crystal & functional & remark & thermochemical threshold at 0 K [eV] \\
\hline
the gas-phase dissociative ionization e⁻ + SiH2FBr → SiH2Br⁺ + F + 2 e⁻ & ωB97M-V//ωB97X-D3(BJ) & not checked against measurements & 14.21 \\